Simulation summary

1. the reaction HCHO* → HCO* + H* on Ru(0001) precovered with 2.9 CH2CHCH2 per nm², 1.02 nm² cell: harmonic transition-state theory on optB88-vdW//rev-vdW-DF2 (remark: the same calculation in rev-vdW-DF2 missed its lab check on clean surfaces' barriers) log10 of the forward rate coefficient in s⁻¹ at 200 °C 12.0, log10 of the forward rate coefficient in s⁻¹ at 300 °C 12.2, log10 of the forward rate coefficient in s⁻¹ at 400 °C 12.4
2. elementary step Si3H8* → SiH3SiHSiH3* + H* on the Si termination of NbSi2(10-12) at 16.3 nm⁻² F precoverage, 1.53 nm² cell: harmonic transition-state theory on rev-vdW-DF2 (remark: this method missed its lab check on clean surfaces' barriers; the surface itself rearranges; the layer rearranges into a lower form than its reference; it may split as it lands; the layer has a lower arrangement that the search missed; counts from the reactant's rearranged layer; may include a further rebuilding of the surface) log10 of the forward rate coefficient in s⁻¹ at 200 °C 2.0, log10 of the forward rate coefficient in s⁻¹ at 300 °C 3.8, log10 of the forward rate coefficient in s⁻¹ at 400 °C 5.1
3. ring opening of adsorbed cyclo[CCHCH(O)CHCH] to CHCCHCHCHO* on Pt(111): harmonic transition-state theory on RPBE//rev-vdW-DF2 log10 of the forward rate coefficient in s⁻¹ at 200 °C 6.0, log10 of the forward rate coefficient in s⁻¹ at 300 °C 7.4, log10 of the forward rate coefficient in s⁻¹ at 400 °C 8.4, log10(k_rev/s⁻¹) at 300 °C 1.2
4. dissociation of adsorbed Al(CH3)3Cl into adsorbed Al(CH3)3 and Cl on Ni(111): harmonic transition-state theory on rev-vdW-DF2 (remark: this method missed its lab check on barriers; a bond is so stretched that an adsorbate may be little more than its pieces; further bonds break past the saddle) log10 of the forward rate coefficient in s⁻¹ at 200 °C 11.2, log10 of the forward rate coefficient in s⁻¹ at 300 °C 11.4, log10 of the forward rate coefficient in s⁻¹ at 400 °C 11.6
5. the reaction AlH(CH3)2Cl* + NiCl* → AlH(CH3)Cl* + Ni(CH3)Cl* on Al-terminated NiAl(100): harmonic transition-state theory on rev-vdW-DF2 (remark: this method missed its lab check on barriers; a bond is so stretched that an adsorbate may be little more than its pieces) log10 k_fwd (s⁻¹ per site, unit coverages) at 200 °C 7.3, log10 k_fwd (s⁻¹ per site, unit coverages) at 300 °C 8.2, log10 k_fwd (s⁻¹ per site, unit coverages) at 400 °C 8.9
6. the reaction Ni(iPr-dad)2* → Ni(iPr-dad)* + iPr-dad* on Al-terminated Ni2Al3(10-11), iPr-dad: 1,4-diisopropyl-1,4-diazabutadiene: harmonic transition-state theory on rev-vdW-DF2 (remark: this method missed its lab check on barriers; the path may rise further; only an estimate, as no saddle converged) log10 of the forward rate coefficient in s⁻¹ at 200 °C 0.5, log10 of the forward rate coefficient in s⁻¹ at 300 °C 2.6, log10 of the forward rate coefficient in s⁻¹ at 400 °C 4.0, log10 of the reactive uptake coefficient per gas-surface collision at T = 300 °C 0.0
7. the reaction Mo(NH3)P(PF3)2* → Mo(NH3)(PF3)2* + P* on Mo/N-terminated β-Mo2N(001): harmonic transition-state theory on r2SCAN+rVV10//rev-vdW-DF2 (remark: the same calculation in rev-vdW-DF2 missed its lab check on barriers; only an estimate, as no saddle converged) log10 of the forward rate coefficient in s⁻¹ at 200 °C 10.9, log10 of the forward rate coefficient in s⁻¹ at 300 °C 11.1, log10 of the forward rate coefficient in s⁻¹ at 400 °C 11.3, log10 of the reverse reaction rate per site in s⁻¹ at unit coverages and 300 °C 12.0
8. Hf(HCl)(NH)Cl2* fragmentation step giving Hf(NH)Cl2* + HCl* on a HfN(100) slab with an Hf/N mixed termination: harmonic transition-state theory on optB88-vdW//rev-vdW-DF2 (remark: the same calculation in rev-vdW-DF2 missed its lab check on barriers; freeing the products takes more than this barrier; a reactant or product has no intact minimum; further bonds break past the saddle) log10 of the forward rate coefficient in s⁻¹ at 200 °C 11.3, log10 of the forward rate coefficient in s⁻¹ at 300 °C 11.6, log10 of the forward rate coefficient in s⁻¹ at 400 °C 11.8
9. CHOH* dissociating to COH* + H* on Al/Cu-terminated θ-CuAl2(101): harmonic transition-state theory on optB88-vdW//rev-vdW-DF2 (remark: the same calculation in rev-vdW-DF2 missed its lab check on barriers) log10 of the forward rate coefficient in s⁻¹ at 200 °C 1.7, log10 of the forward rate coefficient in s⁻¹ at 300 °C 3.8, log10 of the forward rate coefficient in s⁻¹ at 400 °C 5.3, log10 of the reverse reaction rate per site in s⁻¹ at unit coverages and 300 °C 6.5
10. fragmentation of adsorbed Ti(CH3)Cl3 into adsorbed Ti(CH3)Cl2 and one chlorine adatom on the Si-terminated (111) face of C54 TiSi2 precovered with iodine at an areal density of 5.9 atoms/nm², 1.36 nm² cell: harmonic transition-state theory on RPBE//rev-vdW-DF2 (remark: an adsorbed state may be short-lived; the layer has a lower arrangement that the search missed; may be too fast, as any rise to the separated fragments isn't counted; the reactant is unbound in this method, so this means little) log10 of the forward rate coefficient in s⁻¹ at 200 °C 4.9, log10 of the forward rate coefficient in s⁻¹ at 300 °C 6.1, log10 of the forward rate coefficient in s⁻¹ at 400 °C 6.9
11. the reaction TiF4* → TiF3* + F* on Al-terminated γ-TiAl(110) precovered with 6.6 C2H5 per nm², 1.37 nm² cell: harmonic transition-state theory on optB88-vdW//rev-vdW-DF2 (remark: the same calculation in rev-vdW-DF2 missed its lab check on clean surfaces' barriers; the surface itself rearranges; the layer rearranges into a higher form than its reference, and a lower one may exist; may include a further rebuilding of the surface; may be too fast, as any rise to the separated fragments isn't counted) log10 of the forward rate coefficient in s⁻¹ at 200 °C 11.1, log10 of the forward rate coefficient in s⁻¹ at 300 °C 11.4, log10 of the forward rate coefficient in s⁻¹ at 400 °C 11.6
12. SiHCl3* dissociation to SiCl3* and H* on the Ni/Si-terminated NiSi(111) surface at a preadsorbed CH2CHCH2 coverage of 1.7 nm⁻², 1.16 nm² cell: harmonic transition-state theory on optB88-vdW//rev-vdW-DF2 (remark: the same calculation in rev-vdW-DF2 missed its lab check on clean surfaces' barriers; may be too fast, as any rise to the separated fragments isn't counted) log10 of the forward rate coefficient in s⁻¹ at 200 °C 9.3, log10 of the forward rate coefficient in s⁻¹ at 300 °C 9.8, log10 of the forward rate coefficient in s⁻¹ at 400 °C 10.1
13. surface reaction MoOBr(a) → MoBr(a) + O(a) on the Si termination of hexagonal MoSi2(10-11): harmonic transition-state theory on r2SCAN+rVV10//rev-vdW-DF2 (remark: the same calculation in rev-vdW-DF2 missed its lab check on barriers) log10 of the forward rate coefficient in s⁻¹ at 200 °C 9.8, log10 of the forward rate coefficient in s⁻¹ at 300 °C 10.4, log10 of the forward rate coefficient in s⁻¹ at 400 °C 10.8, log10 of the reverse reaction rate per site in s⁻¹ at unit coverages and 300 °C 8.6
14. CH3CH(CH3)NH2* → CH3CH(CH3)NH* + H* step on the (001) face of Al/Cu-terminated η2-CuAl, indexed with b < c < a: harmonic transition-state theory on RPBE//rev-vdW-DF2 log10 of the forward rate coefficient in s⁻¹ at 200 °C 3.5, log10 of the forward rate coefficient in s⁻¹ at 300 °C 5.2, log10 of the forward rate coefficient in s⁻¹ at 400 °C 6.4, log10 of the reverse reaction rate per site in s⁻¹ at unit coverages and 300 °C 3.0, log10 of the reactive uptake coefficient per gas-surface collision at T = 300 °C -6.3
15. surface step AlH(CH3)2(ads) → AlH(CH3)(ads) + CH3(ads) on Al/Co-terminated CoAl(110) with a preadsorbed CH3 coverage of 6.6 nm⁻², 0.91 nm² cell: harmonic transition-state theory on RPBE//rev-vdW-DF2 (remark: the layer rearranges into a higher form than its reference, and a lower one may exist; the saddle has no imaginary mode on a rigid slab) log10 of the forward rate coefficient in s⁻¹ at 200 °C -0.7, log10 of the forward rate coefficient in s⁻¹ at 300 °C 1.5, log10 of the forward rate coefficient in s⁻¹ at 400 °C 3.1, log10 of the reverse reaction rate per site in s⁻¹ at unit coverages and 300 °C 3.8
16. dissociation of adsorbed CHCHN into adsorbed C2H2 and N on the Co/Si-terminated CoSi2(110) surface: harmonic transition-state theory on rev-vdW-DF2 (remark: this method missed its lab check on barriers) log10 of the forward rate coefficient in s⁻¹ at 200 °C -1.8, log10 of the forward rate coefficient in s⁻¹ at 300 °C 0.9, log10 of the forward rate coefficient in s⁻¹ at 400 °C 2.7, log10 of the reverse reaction rate per site in s⁻¹ at unit coverages and 300 °C 4.3
17. reaction TaCp2N* → TaCp2* + N* on N-terminated ε-TaN(10-11): harmonic transition-state theory on r2SCAN+rVV10//rev-vdW-DF2 (remark: the same calculation in rev-vdW-DF2 missed its lab check on barriers; an adsorbate's ring lies on the surface, and has nearly left its metal; the saddle has no imaginary mode on a rigid slab; the barrier may be far too high, as the path may not begin at the reactant's lowest pose) log10 of the forward rate coefficient in s⁻¹ at 200 °C -4.6, log10 of the forward rate coefficient in s⁻¹ at 300 °C -1.8, log10 of the forward rate coefficient in s⁻¹ at 400 °C 0.3
18. surface reaction HI_ads + O_ads → OH_ads + I_ads on Cu(111): harmonic transition-state theory on r2SCAN+rVV10//rev-vdW-DF2 (remark: the same calculation in rev-vdW-DF2 missed its lab check on barriers; probably too high; no saddle, as the path falls straight to the products) log10 k_fwd (s⁻¹ per site, unit coverages) at 200 °C 13.0, log10 k_fwd (s⁻¹ per site, unit coverages) at 300 °C 13.1, log10 k_fwd (s⁻¹ per site, unit coverages) at 400 °C 13.1
19. cyclo[C(CHCH3)CHCHCHCH](ads) + O(ads) → cyclo[C(CHCH2)CHCHCHCH](ads) + OH(ads) on Rh(100): harmonic transition-state theory on rev-vdW-DF2 (remark: this method missed its lab check on barriers; a lower path, on which other bonds change too, may exist) log10 k_fwd (s⁻¹ per site, unit coverages) at 200 °C 3.1, log10 k_fwd (s⁻¹ per site, unit coverages) at 300 °C 4.7, log10 k_fwd (s⁻¹ per site, unit coverages) at 400 °C 5.9, log10 of the reverse reaction rate per site in s⁻¹ at unit coverages and 300 °C 2.0
20. Al(CH3)2Cl* → Al(CH3)2* + Cl* on Al-precovered Al/Rh-terminated RhAl(110) (15.8 Al/nm²), 1.01 nm² cell: harmonic transition-state theory on optB88-vdW//rev-vdW-DF2 (remark: the same calculation in rev-vdW-DF2 missed its lab check on clean surfaces' barriers; the surface itself rearranges; may be too fast, as any rise to the separated fragments isn't counted) log10 of the forward rate coefficient in s⁻¹ at 200 °C 10.5, log10 of the forward rate coefficient in s⁻¹ at 300 °C 11.0, log10 of the forward rate coefficient in s⁻¹ at 400 °C 11.3, log10 of the reactive uptake coefficient per gas-surface collision at T = 300 °C 0.0
21. the reaction chd* → cyclo[CH2CHCHCHCHCH]* + H* on Ir(111) precovered with 2.9 CH2CHCH2 per nm², 1.03 nm² cell, chd: 1,3-cyclohexadiene: harmonic transition-state theory on optB88-vdW//rev-vdW-DF2 (remark: the same calculation in rev-vdW-DF2 missed its lab check on clean surfaces' barriers; the layer rearranges into a higher form than its reference, and a lower one may exist; may be too fast, as any rise to the separated fragments isn't counted) log10 of the forward rate coefficient in s⁻¹ at 200 °C 6.1, log10 of the forward rate coefficient in s⁻¹ at 300 °C 7.3, log10 of the forward rate coefficient in s⁻¹ at 400 °C 8.2
22. decomposition of (CH3)3CNH2* to CH3C(CH2)(CH3)NH2* + H* over Mo(110) in the presence of coadsorbed cyclopentadienyl (Cp) at 2.3 nm⁻², 1.75 nm² cell: harmonic transition-state theory on r2SCAN+rVV10//rev-vdW-DF2 (remark: the same calculation in rev-vdW-DF2 missed its lab check on clean surfaces' barriers; may be too fast, as any rise to the separated fragments isn't counted) log10 of the forward rate coefficient in s⁻¹ at 200 °C 5.9, log10 of the forward rate coefficient in s⁻¹ at 300 °C 7.1, log10 of the forward rate coefficient in s⁻¹ at 400 °C 7.9
23. elementary step *SiH3N(C(CH3)(NCH(CH3)2))(CH(CH3)2) → *iPr-amd + *SiH3 on CoSi(100) (Co/Si-terminated), iPr-amd: N,N'-diisopropylacetamidinate: harmonic transition-state theory on optB88-vdW//rev-vdW-DF2 (remark: the same calculation in rev-vdW-DF2 missed its lab check on barriers; a lower, chelated state may have been missed; a lower path, on which other bonds change too, may exist; it probably has a faster way to split) log10 of the forward rate coefficient in s⁻¹ at 200 °C -4.2, log10 of the forward rate coefficient in s⁻¹ at 300 °C -1.3, log10 of the forward rate coefficient in s⁻¹ at 400 °C 0.7
24. hydrogen transfer from adsorbed SiH3OCH3 to the Si-terminated HfSi(210) surface (b < c < a setting) to form adsorbed SiH2OCH3: harmonic transition-state theory on optB88-vdW//rev-vdW-DF2 (remark: the same calculation in rev-vdW-DF2 missed its lab check on barriers) log10 of the forward rate coefficient in s⁻¹ at 200 °C 12.3, log10 of the forward rate coefficient in s⁻¹ at 300 °C 12.5, log10 of the forward rate coefficient in s⁻¹ at 400 °C 12.6, log10 of the reverse reaction rate per site in s⁻¹ at unit coverages and 300 °C 12.5, log10 of the reactive uptake coefficient per gas-surface collision at T = 300 °C 0.0